DFT results

DFT-HSE06 run on HfSn₂GeO₈ [Cmmm] finished: calculated band gap = 3.67 eV
DFT-HSE06 run on Zr₂RhP [Amm2], keeping the Zr₂NiP lattice finished: calculated band gap = 0.00 eV